Computed values

At the r2SCAN level, the (001) surface of AuAsTe (space group C2/m) (13.1 Å film) shows a work function Φ of 4.62 eV. According to HSE06, the Pd13Sn2(001) surface (space group P-1) (t_film = 15.4 Å) has a work function Φ of 4.76 eV.